Al4CN2Se (#121) by SevenNet-l3i5 (machine-learned potential) -> min. optical phonon freq. at Γ (imag. as negative) 156.9 1/cm
AgRhSi2 (#11) by PBEsol -> min. optical phonon freq. at Γ (imag. as negative) 74.59 1/cm
Ta4Mn3 (#139) by PET-OMat-S (machine-learned potential) -> min. optical phonon freq. at Γ (imag. as negative) 66.61 1/cm
SrTiH4 (#166), pressure: 8 GPa by PET-MAD-S 1.6 (machine-learned potential) -> min. optical phonon freq. at Γ (imag. as negative) 152.7 1/cm
Na2H4GaO4Cl (#129) by MACE-MPA-0+D3(BJ) (machine-learned potential) -> min. optical phonon freq. at Γ (imag. as negative) 49.02 1/cm
Li2SiF6 (#150), at the lattice parameters of Li2GeF6 by r2SCAN -> min. optical phonon freq. at Γ (imag. as negative) 79.50 1/cm, relative permittivity εr (electronic contribution, averaged over directions) 1.891, static refractive index n(0) averaged over directions 1.375, optical birefringence (extraordinary minus ordinary) -0.008
Hf4AlC2As (#187) by MACE-MPA-0 (machine-learned potential) -> min. optical phonon freq. at Γ (imag. as negative) 58.01 1/cm
CoAgSn2 (#164) by PET-OMat-S (machine-learned potential) -> min. optical phonon freq. at Γ (imag. as negative) 95.23 1/cm
CTe2 (#64), pressure: 6 GPa by vdW-DF-C09 -> min. optical phonon freq. at Γ (imag. as negative) -183.0 1/cm
PbRhO3 (P63/mmc) by MACE-MPA-0 (machine-learned potential) -> min. optical phonon freq. at Γ (imag. as negative) -178.0 1/cm
ordered In0.2Al0.8N (#44) by PET-OMAD-S (machine-learned potential) -> min. optical phonon freq. at Γ (imag. as negative) 117.9 1/cm
CoRuAs (F-43m) by PBEsol -> min. optical phonon freq. at Γ (imag. as negative) 202.0 1/cm
Hf4NiAs (P4/mcc) by SevenNet-0 (machine-learned potential) -> min. optical phonon freq. at Γ (imag. as negative) 58.59 1/cm
SiGe11 (#21) by SevenNet-0 (machine-learned potential) -> min. optical phonon freq. at Γ (imag. as negative) 57.27 1/cm
Li2RhGa (#216), ε_biax = +2.4% in the (001) plane, all other strains zero by PBEsol -> min. optical phonon freq. at Γ (imag. as negative) 159.3 1/cm
C2N2Te3 (#62) by LDA -> min. optical phonon freq. at Γ (imag. as negative) 27.47 1/cm